Simulation summary

r²SCAN gives ordered BaIn₂.₅Al₁.₅ (P-4m2) (under 0.5 GPa pressure) (remark: doubtful) an electronic density of states near the Fermi level (within about 0.2 eV) of 0.261 states/eV per atom.
optPBE-vdW gives Ge₉Pb (I-4m2) (-0.5% (100) biaxial strain) an electronic density of states near the Fermi level (within about 0.2 eV) of 0.075 states/eV per atom.
PBEsol gives Co₂NiSi₂ (R3m) an electronic density of states near the Fermi level (within about 0.2 eV) of 0.479 states/eV per atom, a Voigt–Reuss–Hill shear modulus of 84.62 GPa, a Hill Young's modulus EH of 225.4 GPa, an elastic stiffness c11 of 428.1 GPa, an elastic stiffness c12 of 194.1 GPa and an elastic stiffness c13 of 120.4 GPa.
HSE12 predicts that MoRu₃Si₂ (P4/mmm) has an electronic density of states near the Fermi level (within about 0.2 eV) of 0.216 states/eV per atom.
r²SCAN gives Al₅CoNi₄ (P3m1) (-3.6% (0001) biaxial strain) an electronic density of states near the Fermi level (within about 0.2 eV) of 0.586 states/eV per atom, a spin polarisation near the Fermi level of -21.80 % and a maximum local spin moment of 1.479 Bohr magnetons.
mTASK predicts that Ag₃Y₄Zn (P4/mmm) has an electronic density of states near the Fermi level (within about 0.2 eV) of 0.521 states/eV per atom.
MN15-L gives AgGaTi (P6₃/mmc) (+1.5% (0001) biaxial strain) an electronic density of states near the Fermi level (within about 0.2 eV) of 0.850 states/eV per atom.
PBEsol gives Co₂Ge₃Hf₃V (Amm2) an electronic density of states near the Fermi level (within about 0.2 eV) of 0.803 states/eV per atom, a Voigt–Reuss–Hill shear modulus of 82.20 GPa, a Hill Young's modulus EH of 213.7 GPa, a Poisson's ratio (Hill) of 0.300, an aggregate compressional wave velocity VP of 5.061 km/s and a S-wave velocity of the polycrystalline material of 2.706 km/s.
PBEsol predicts that Cu₃Ni₄W (I4/mmm) has an electronic density of states near the Fermi level (within about 0.2 eV) of 0.645 states/eV per atom.
PBEsol predicts that Co₄CuPd (Cm) has an electronic density of states near the Fermi level (within about 0.2 eV) of 1.006 states/eV per atom, a spin polarisation near the Fermi level of -70.03 % and a maximum local spin moment of 1.754 Bohr magnetons.
LDA predicts that LaNiRhSn₂ (P4/nmm) has an electronic density of states near the Fermi level (within about 0.2 eV) of 0.558 states/eV per atom.
PBEsol predicts that niobium subcarbide (P-3m1) (+2.4% [1-100]/[11-20] shear strain) has an electronic density of states near the Fermi level (within about 0.2 eV) of 0.487 states/eV per atom, an avg. Fermi velocity vF of 2.918 10⁵ m/s, an E_strain of 3.341 meV per atom and a shearing stress of 3.262 GPa.
r²SCAN predicts that Al₅Co₂Ni (R-3m) (under 3 GPa pressure) has an electronic density of states near the Fermi level (within about 0.2 eV) of 0.629 states/eV per atom, a spin polarisation near the Fermi level of -55.05 % and a maximum local spin moment of 1.606 Bohr magnetons.
PBEsol predicts that CGa₂Hf₆ (P4/mmm) (in the Ti₆Ga₂C lattice) has an electronic density of states near the Fermi level (within about 0.2 eV) of 0.587 states/eV per atom, a Voigt–Reuss–Hill shear modulus of 120.8 GPa, a Hill Young's modulus EH of 316.2 GPa, an elastic stiffness c11 of 487.8 GPa, an elastic stiffness c12 of 176.5 GPa and an elastic stiffness c13 of 207.5 GPa.
r²SCAN predicts that Al₂Co₄InMn (Pmmm) (remark: doubtful) has an electronic density of states near the Fermi level (within about 0.2 eV) of 0.362 states/eV per atom, a spin polarisation near the Fermi level of 49.90 % and a maximum local spin moment of 3.321 Bohr magnetons.
vdW-DF-cx gives Mo2NiCo (P4/mmm) (on the lattice of Mo2RhCo) an electronic density of states near the Fermi level (within about 0.2 eV) of 0.945 states/eV per atom, a spin polarisation near the Fermi level of 10.55 % and a maximum local spin moment of 0.376 Bohr magnetons.